Calculated properties

The (010) surface of NbMo in Cmmm (18.4 Å film) was studied in AM05 (remark: doubtful: it includes the strain energy of another functional's geometry), where its γ_surf equals 2.7 J/m².

Within PBE, a Li3Mo2AlO6(1 0 0) slab in C2/m (4.5 Å film) is found to have an electronic density of states near the Fermi level (within about 0.2 eV) of 0.705 states/eV per atom.

A neutral In vacancy (site 2 of 2) in In2GaAlAs4 in R3m (32-atom cell, from the pure elements) was studied in PBEsol (remark: doubtful), where its formation energy E_f equals 2.8 eV.

Within PBEsol+D3(BJ), an In2Al2BAs5(0 1 0) slab in Cm (7.9 Å film) is found to have a theoretical Eg^dir of 0.841 eV.

an ordered ZnS0.5Te0.5(11-20) slab in R3m (6.1 Å film) was studied in PBE, where its theoretical E_gap equals 1.9 eV. Measurements on bulk ZnS0.5Te0.5 (alloy) find a band gap of 2.36 eV.

ordered HfSn0.5Ge0.5O4 in Immm was studied in LDA, where its calculated density equals 8.247 g cm⁻³, its average nearest-neighbor distance equals 1.958 Å, its lattice parameter a equals 6.204 Å, its b lattice parameter equals 6.604 Å, its unit cell dimension c equals 6.647 Å and its mean separation ⟨d⟩ between germanium and its 6 closest neighbors equals 1.921 Å.

A neutral Hf vacancy defect (v_Hf) (next to 1 C and 5 N) in Hf3CN2 in I4/mmm (30-atom cell) was studied in PBE, where its electronic density of states near the Fermi level (within about 0.4 eV) equals 0.205 states/eV per atom.

Within r²SCAN, Fe5Ni3B4 in Pm is found to have an electronic density of states near the Fermi level (within about 0.4 eV) of 0.490 states/eV per atom, a spin polarisation near the Fermi level of -46.54 % and a largest atomic spin magnetic moment of 2.503 μ_B.